DFT results

Crystal, Case, Method, Remark, "Arrhenius Ea,fwd at 250 °C [eV]", "log10 of the forward reaction rate constant in s⁻¹, T = 250 °C", "log kb (base 10, backward reaction, s⁻¹) at 250 °C"
amorphous SiO2 with 4.1 OH per nm², "reaction C5H13O2Si* + H* → C3H8 + C2H6O2Si* at a full inhibitor layer of trimethoxy(propyl)silane (bound by Si(nPr)(OMe)3 + H* → SiC5H13O2* + CH4O; 2.8 per nm²), 1.45 nm² cell", transition-state theory on HSE06-D3(BJ)//r2SCAN+rVV10, r2SCAN+rVV10 missed its lab check on layers' densities and losses; a higher saddle may lie on the way; one patch of a glass that a learned potential made; the slab has a lower form, 2.56, -12.1, -21.4